Computed values

When antiperovskite Y₃TlC (Pm-3m) is calculated with r2SCAN meta-GGA, the absorptive part of the interband relative permittivity at 0.5 eV is 21, the absorptive part of the interband relative permittivity at 0.75 eV is 17, the absorptive part of the interband relative permittivity at 1 eV is 15, the absorptive part of the interband relative permittivity at 1.25 eV is 13, the absorptive part of the interband relative permittivity at 1.5 eV is 17 and the absorptive part of the interband relative permittivity at 2 eV is 17.
When LaTcSi (P4/nmm) is calculated with r2SCAN meta-GGA, the absorptive part of the interband relative permittivity at 3 eV is 14 and the absorptive part of the interband relative permittivity at 5 eV is 11.
When Pr2Ru3Ge5 (Ibam) is calculated with r2SCAN meta-GGA, the absorptive part of the interband relative permittivity at 0.5 eV is 44, the absorptive part of the interband relative permittivity at 0.75 eV is 35, the absorptive part of the interband relative permittivity at 1 eV is 28, the absorptive part of the interband relative permittivity at 1.25 eV is 25, the absorptive part of the interband relative permittivity at 1.5 eV is 18 and the absorptive part of the interband relative permittivity at 2 eV is 18.
When Ir₆Zn₅Si (Immm) is calculated with r2SCAN meta-GGA, the absorptive part of the interband relative permittivity at 0.5 eV is 54, the absorptive part of the interband relative permittivity at 0.75 eV is 25, the absorptive part of the interband relative permittivity at 1 eV is 12, the absorptive part of the interband relative permittivity at 1.25 eV is 8.1, the absorptive part of the interband relative permittivity at 1.5 eV is 6.8 and the absorptive part of the interband relative permittivity at 2 eV is 11.